Calculated properties

At the r²SCAN level, Rb₂RuCl₅Br (I4mm, no. 107) shows a volume of 28 Å³/atom. According to r²SCAN, a film with its surfaces parallel to the (100) planes of Pd<sub>4</sub>Au<sub>4</sub>Ag (about 8 Å thick (on the ordered crystal's own axes), with Cu for the outermost Au) has a density of states within about 0.2 eV of the Fermi level of 0.750 states/eV per atom. According to MS1, SrCaMg2Ag4 (Pmm2) (remark: doubtful: it includes the strain energy of another functional's geometry) has an energy of formation of -0.3 eV/atom. At the r²SCAN level, a substitutional In impurity at the Sn site (In<sub>Sn</sub>) in cubic Rh<sub>7</sub>Sn (Fm-3m) (1 in 4) shows a lattice constant a of 7.716 Å, a mean distance from the doped site to its 12 nearest neighbours of 2.734 Å and a change in volume per atom of -0.070 %.